Formula  Symmetry  System  Functional  Result
Ba2ReH7  Fmm2  -  r2SCAN  net moment 0.00 μB per atom
Se8 Ta5  C2/m  -  r2SCAN+rVV10  volume 21.8 Å³ per atom
Cu1 O3 Y1  Pnma  temperature: 300  Boltzmann equation in PET-MAD, on a structure that the potential relaxed and DFT didn't  share of the lattice thermal conductivity that is tunnelling between modes at 300 K by the Boltzmann equation in a learned potential 3.44 %; share of the heat-carrying phonons' scattering that is by four-phonon collisions at 300 K by the Boltzmann equation in a learned potential 5.3 %; free path beyond which half of the heat is carried at 300 K by the Boltzmann equation in a learned potential 22.7 nm; lattice thermal conductivity along a at 300 K by the Boltzmann equation in a learned potential 5.81 W/(m K); lattice thermal conductivity along b at 300 K by the Boltzmann equation in a learned potential 12.81 W/(m K); lattice thermal conductivity along c at 300 K by the Boltzmann equation in a learned potential 7.59 W/(m K)
In1 Nb1 O3  R3m  -  r2SCANh  theoretical band gap 0.67 eV